Task: estimate the rev-vdW-DF2 result for the band of the symmetric C-H stretch of CH3 bonded to Si (3 modes per cell) at the reacting site before the step O-SiMe3* + HfCl4 → O-HfCl3* + SiMe3Cl (earlier: SiMe3(NMe2) binds at O-H and loses NMe2 as HNMe2) on low-cristobalite SiO$_2$(101) (single-silanol coverage: 4.9 nm⁻²) (supercell cross-section 1.6 nm²).
Answer: average length of the stretching bonds 1.103 Å